DFT results

r2SCAN with HSE06 band edges gives Sb on Te's site in MgTe2O5 (Pbcn) (remark: further charges may be stable) a unpaired electrons (charge 0) of 1 and a unpaired electrons (charge -1) of 0.00.
r2SCAN with HSE06 band edges gives a vacant bismuth site (Va(Bi)) in half-Heusler BiPdDy a unpaired electrons (charge +1) of 0.00 and a unpaired electrons (charge 0) of 1.
r2SCAN with HSE06 band edges gives interstitial Ba in BaMgO2 (P4/nmm) (remark: further charges may be stable) a unpaired electrons (charge +2) of 0.00 and a unpaired electrons (charge +1) of 1.
r2SCAN with HSE06 band edges gives V on Hf's site in Hf3GeO8 (I-42m) (site 4d at 0 0.5 0.25) a unpaired electrons (charge +1) of 0.00, a unpaired electrons (charge 0) of 1, a unpaired electrons (charge -1) of 2, a unpaired electrons (charge -2) of 3 and a unpaired electrons (charge -3) of 2.
r2SCAN+rVV10 with HSE06 band edges gives a selenium antisite on the arsenic site (Se(As)) in As2SeS2 (P21/c, monoclinic) (4e site (0.05, 0.13, 0.28)) a unpaired electrons (charge +1) of 0.00, a unpaired electrons (charge 0) of 1 and a unpaired electrons (charge -1) of 0.00.
r2SCAN with HSE06 band edges gives Li vacancy in Li2O (Pnma) (site 4c at 0.01 0.25 0.16) (remark: further charges may be stable) a unpaired electrons (charge 0) of 1 and a unpaired electrons (charge -1) of 0.00.
r2SCAN with HSE06 band edges gives a substitutional chlorine impurity at the oxygen site (Cl(O)) in ordered Hf0.25Zr0.75O2 (P1, triclinic) (Wyckoff site 1a, x = 0.34, y = 0.36, z = 0.4) a unpaired electrons (charge +1) of 0.00, a unpaired electrons (charge 0) of 1 and a unpaired electrons (charge -1) of 0.00.
r2SCAN with HSE06 band edges predicts that a silver antisite on the zinc site (Ag(Zn)) in InZn3AgS5 (P1, triclinic) (Wyckoff site 1a, x = 0.5, y = 0.34, z = 0.01) (remark: further charges may be stable) has a unpaired electrons (charge 0) of 1 and a unpaired electrons (charge -1) of 0.00.
r2SCAN with HSE06 band edges predicts that a strontium antisite on the scandium site (Sr(Sc)) in Al4Sc2Sr6O15 (C2, monoclinic) has a unpaired electrons (charge +1) of 0.00, a unpaired electrons (charge 0) of 1 and a unpaired electrons (charge -1) of 0.00.
r2SCAN with HSE06 band edges gives a substitutional bromine impurity at the selenium site (Br(Se)) in GeIrSe (P21, monoclinic) (Wyckoff site 2a, x = 0.34, y = 0.26, z = 0.94) a unpaired electrons (charge +1) of 0.00, a unpaired electrons (charge 0) of 1 and a unpaired electrons (charge -1) of 0.00.
r2SCAN with HSE06 band edges predicts that a substitutional fluorine impurity at the oxygen site (F(O)) in KS2O3 (Cc, monoclinic) (Wyckoff site 4a, x = 0.12, y = 0.06, z = 0.44) has a unpaired electrons (charge +1) of 0.00, a unpaired electrons (charge 0) of 1 and a unpaired electrons (charge -1) of 0.00.
r2SCAN with HSE06 band edges predicts that Li on Be's site in Zn4BeS5 (I-4m2) (remark: further charges may be stable) has a unpaired electrons (charge 0) of 1 and a unpaired electrons (charge -1) of 0.00.
r2SCAN+rVV10 with HSE06 band edges predicts that a substitutional indium impurity at the cadmium site (In(Cd)) in ordered Mg0.5Cd0.5Te (Cm, monoclinic) (Wyckoff site 2a, x = 0.75, y = 0, z = 0.25) has a unpaired electrons (charge +1) of 0.00, a unpaired electrons (charge 0) of 1 and a unpaired electrons (charge -1) of 0.00.
r2SCAN with HSE06 band edges gives a substitutional fluorine impurity at the sulfur site (F(S)) in Ag2B2SeS3 (C2, monoclinic) (Wyckoff 4c, x = 0.26, y = 0.22, z = 0.35) a unpaired electrons (charge +1) of 0.00, a unpaired electrons (charge 0) of 1 and a unpaired electrons (charge -1) of 0.00.
r2SCAN with HSE06 band edges predicts that O vacancy in Sc2TeO6 (P42/mnm) (site 4f at 0.29 0.29 0) (remark: further charges may be stable) has a unpaired electrons (charge +2) of 0.00, a unpaired electrons (charge +1) of 1 and a unpaired electrons (charge 0) of 0.00.
r2SCAN+rVV10 with HSE06 band edges predicts that Mg vacancy in Ag2MgSiTe4 (I-42m) (remark: further charges may be stable) has a unpaired electrons (charge 0) of 0.00, a unpaired electrons (charge -1) of 1 and a unpaired electrons (charge -2) of 0.00.
r2SCAN with HSE06 band edges gives an oxygen interstitial (O(i)) in AgSnO5P (C2/c, monoclinic) (remark: further charges may be stable) a unpaired electrons (charge 0) of 0.00, a unpaired electrons (charge -1) of 1 and a unpaired electrons (charge -2) of 0.00.
r2SCAN with HSE06 band edges gives a substitutional cobalt impurity at the bismuth site (Co(Bi)) in Bi2BaO6 (P-31m, trigonal) (remark: further charges may be stable) a unpaired electrons (charge +1) of 3, a unpaired electrons (charge 0) of 2 and a unpaired electrons (charge -1) of 1.
r2SCAN with HSE06 band edges gives a vacant oxygen site (Va(O)) in lithiowodginite (Ta3LiO8) (8f lattice site located at 0.15, 0.05, 0.06) (remark: further charges may be stable) a unpaired electrons (charge +2) of 0.00, a unpaired electrons (charge +1) of 1 and a unpaired electrons (charge 0) of 0.00.
r2SCAN with HSE06 band edges predicts that Cr on Ba's site in Ba2Sn (Pnma) (site 4c at 0.15 0.25 0.58) (remark: further charges may be stable) has a unpaired electrons (charge 0) of 4 and a unpaired electrons (charge -1) of 5.
r2SCAN+rVV10 with HSE06 band edges gives F vacancy in CaSn2F6 (P-1) (site 2i at 0.14 0.92 0.4) a unpaired electrons (charge +1) of 0.00, a unpaired electrons (charge 0) of 1 and a unpaired electrons (charge -1) of 0.00.
r2SCAN with HSE06 band edges predicts that a substitutional vanadium impurity at the titanium site in TiAs2O7 (C2/c, monoclinic) has a unpaired electrons (charge +1) of 0.00, a unpaired electrons (charge 0) of 1, a unpaired electrons (charge -1) of 2 and a unpaired electrons (charge -3) of 0.00.
r2SCAN+rVV10 with HSE06 band edges predicts that a gallium interstitial (Ga(i)) in AlGa2Sb3 (I-4m2, tetragonal) has a unpaired electrons (charge +1) of 0.00 and a unpaired electrons (charge 0) of 1.
r2SCAN with HSE06 band edges predicts that a vacant strontium site (Va(Sr)) in SrZr4As6O24 (R-3, rhombohedral) has a unpaired electrons (charge +2) of 0.00, a unpaired electrons (charge +1) of 1, a unpaired electrons (charge 0) of 0.00, a unpaired electrons (charge -1) of 1 and a unpaired electrons (charge -2) of 0.00.